Simulation summary

At the LAK on r²SCAN geometries level, the F-43m phase of BP with Be-for-B substitution at 6.25% of the B positions (doping level 2.7×10²¹ cm⁻³) (periodic array of neutral dopants, at the undoped r2SCAN lattice, no spin-orbit coupling) (remark: not checked against measurements; the Fermi level is uncertain) shows an EV − EF of 0.505 eV and a depth of EF below the CB edge of 2.170 eV.
According to LAK on r²SCAN geometries, 3C-SiC (F-43m) containing 3.0×10²¹ cm⁻³ of substitutional Be_Si (6.25% of the Si sublattice) (periodic array of neutral dopants, at the undoped r2SCAN lattice, site symmetry -43m, no spin-orbit coupling) (remark: not checked against measurements; another form is close in energy, and other methods may prefer it; the band is ill-defined at some k-points; the Fermi level is uncertain) has an EV − EF of 0.433 eV and a depth of EF below the CB edge of 2.523 eV.